Computed values

GGA-PBEsol run on orthorhombic perovskite GaNdO₃, biaxial ε∥ = +3%, (001) plane finished: d_max from Nd to its first coordination shell = 2.720 angstrom, relative change in the (001) interplanar spacing = -2.797 %